At the r²SCAN level, Sm₃Ru₄Ge₁₃ (P4̄m2) (remark: 4f moments left out) shows a net magnetization of 0.00 μB per atom.
According to r²SCAN, orthorhombic Y₂Mo₃O₁₂ (Pbcn) has a calculated density of 3.08 g/cc, a decomposition energy ΔE_d (compound minus competing phases) of 8 meV per atom and an atomisation energy per atom of 6.20 eV/atom. When Y2Mo3O12 (tetragonal, P-421m) is measured, the density is 4.79 g/cm³.
At the r²SCAN level, Mo16Ru19Ir18Zn27 (Amm2) shows a volume of 14.1 A^3/atom.
According to r²SCAN, BaPdO₂ (Pnma) has a Wulff-averaged surface energy of 0.72 J m-2, an area fraction of the dominant facet family in the Wulff shape of 36 %, a flatness of the Wulff polyhedron of 1.18, an elongation of the crystal's equilibrium form of 1.84, a degree of sphericity of the equilibrium crystal habit of 0.86 and a formation energy of a 5-nanometer particle of -1.706 eV/atom.
According to r²SCAN, BiTi2O4 (C2/c) has a ΔH_f of -2.77 eV/atom.
At the r²SCAN level, CaScAl (I4/mmm) shows a volume of 27.7 A^3/atom.
According to r²SCAN, the (0001) surface of La6PtGa2 (P-62m) has an E_surf of 0.89 J m-2.
At the NEVPT2 level, Ag2CdGeS4 (Pc) shows a Co²⁺ ⁴T_1(F) absorption band energy of 0.8 eV and a d–d excitation energy to the ⁴T_1(P) state of Co(II) of 2.35 eV.
According to r²SCAN, Sc3O (P63/mcm) has a calculated density of 3.42 g/cc, a decomposition energy ΔE_d (compound minus competing phases) of 32 meV per atom, an atomisation energy per atom of 5.31 eV/atom and a DOS at E_F of 0.78 per eV per atom.
According to r²SCAN, a neutral O vacancy in Ag3Ga4O8 (R-3m) has a vacancy-induced change in total magnetic moment of 0.00 μB.
At the r2SCAN+rVV10 level, LiBaGa₂AlN₄ (P4₂/m) shows a net magnetization of 0.00 μB per atom.
According to a model fitted to full electron-phonon transport (PBEsol, on bands fitted to HSE06's), CuPt-ordered In₀.₅Ga₀.₅P (R3m) (carriers: electrons) has a maximum n-type power factor (direction-averaged, from a model fitted to full matrix elements) of 15 μW/(cm K²).
According to r2SCAN+U, Ca10NiCr9O40 (I-4m2) (element: O) has an energy to create one oxygen vacancy on a crystal facet of -1.16 eV.
At the r2SCAN+U+rVV10 level, ordered W₀.₅Mo₀.₅O₃ (P1̄) shows a wavenumber of the most intense Raman band in the region above 50 cm⁻¹ of 825 cm^-1, an absolute Raman efficiency of the dominant line at wavenumbers greater than 50 cm⁻¹ of 4333.9 10⁻⁹ per cm and steradian, a differential Raman cross-section per unit volume summed over all non-LO lines above 50 cm⁻¹ of 24177.6 10⁻⁹ per cm and steradian, a strongest-peak-to-total Raman area ratio A_peak/A_total of 18 % and a highest zone-centre vibrational wavenumber excluding the longitudinal-optical (LO) shift of 1056 cm^-1.
According to r²SCAN, LiTm₂PS₂ (P3̄m1) has a calculated density of 5.96 g/cc and a decomposition energy ΔE_d (compound minus competing phases) of 9 meV per atom.
According to r2SCAN+U, K2CaOsO6 (Fm-3m) has a volume of 14.3 A^3/atom.
At the r2SCAN+U, with faces that a learned potential relaxed and DFT didn't level, Ruddlesden-Popper BaLa₂Fe₂O₇ shows a nanoparticle formation energy ΔE_f at a size of 5 nm, using slab models relaxed only with a machine-learned interatomic potential of -2.744 eV/atom.
According to r²SCAN, ordered BaGe₁.₅Si₀.₅O₅ (P2₁) has a r2SCAN high-frequency relative permittivity of 2.81.
According to r²SCAN, SrRu₃O₆ (C2/m) has a shear modulus of 35 GPa and a Young's modulus of 93 GPa.
At the r²SCAN level, Tl₂Mg₁₁Cd₄Te₁₆ (Cm) shows a bulk modulus B_0 of 35 GPa.
According to r²SCAN, SrAl₂ThO₆ (Fm3̄m) has a ΔH_f of -3.51 eV/atom.
According to r²SCAN, ZrCuP2 (P4/nmm) has a net magnetization of 0.00 μB per atom.
According to r2SCAN+U+rVV10, Cs₂Y₂Ti₃O₁₀ (P2₁/c) has a net magnetization of 0.00 μB per atom.
According to r²SCAN, Ba₄Bi₂O (I4mm) has a ΔH_f of -1.71 eV/atom.